## Zr4V2C3N3 [P3m1]
PBEsol+DMFT results
largest local d moment surviving at long times in the paramagnet: 0.966 μB
largest instantaneous d-electron local moment: 1.955 μB

## In2CuPd9 [P4/mmm], neutral antisite indium on the palladium sublattice (InPd) (site 1 of 4), 24-atom cell
LDA results
mean density of states in a window of roughly ±0.4 eV centred on EF: 0.773 states/eV per atom

## InKGe2O6 [C2/c], chlorine substitutional on oxygen (ClO) (site 2 of 3), 1 in 24
r²SCAN+D3(BJ)-ATM results
ΔE_sub: 3.31 eV

## ordered Zr0.5Ti0.5Fe [P4/mmm]
HSE06 results
remark: doubtful
mean density of states in a window of roughly ±0.4 eV centred on EF: 0.173 states/eV per atom

## Ni5Pd2Pt2(100) surface [C2/m], 20.8 Å film
N12 results
WF: 4.43 eV

## ordered Sr0.5Ca0.5Ag(110) surface [P4/mmm], 8.0 Å film
HLE17 results
remark: doubtful
mean density of states in a window of roughly ±0.2 eV centred on EF: 0.783 states/eV per atom

## Pt9ZnSn2 [P4/mmm], neutral Pt vacancy (site 3 of 4), 24-atom cell
SCAN+rVV10 results
remark: doubtful: the average over energy may be far from the value at the Fermi level itself, and can even change the other way
mean density of states in a window of roughly ±0.4 eV centred on EF: 0.505 states/eV per atom

## Mg2Ti3AlS8 [R-3m], Ag substituting for Mg, 1 in 4
vdW-DF-cx results
remark: doubtful: it includes the strain energy of another functional's geometry
ΔE_sub: 1.97 eV

## LaCrOSe2 [C2/m], (010) surface, 7.7 Å film
r²SCAN+rVV10 results
remark: doubtful: it includes the strain energy of another functional's geometry
surface energy σ: 1.19 J m-2

## chalcopyrite GaCuSe2, vanadium substitutional on gallium, 1 in 8
r2SCAN results
M_tot per cell: 2 μB
largest atomic spin magnetic moment: 1.990 μB

## Sr3SSe2 [P-3m1]
r2SCAN results
hole eff. mass (directional harmonic avg.): 0.535 mₑ

## Cu2NiLa(11-20) surface [R3m], 4.1 Å film
PBEsol results
mean density of states in a window of roughly ±0.2 eV centred on EF: 0.603 states/eV per atom

## W3NbS3Se5 [Pm], neutral missing sulfur atom (VS) (site 3 of 3), 24-atom cell
GFN1-xTB (tight binding) results
mean density of states in a window of roughly ±0.4 eV centred on EF: 0.409 states/eV per atom

## AuPd2Pt(11-20) surface [C2/m], 6.9 Å film
vdW-DF2 results
mean density of states in a window of roughly ±0.2 eV centred on EF: 1.481 states/eV per atom

## ZnRhSb [F-43m], silicon substitutional on antimony (SiSb), 1 in 8
HSE06 results
ΔE_sub: 0.35 eV

## HfPtGa6 [R-3m], neutral Pt vacancy, 32-atom cell
r2SCAN results
mean density of states in a window of roughly ±0.4 eV centred on EF: 0.326 states/eV per atom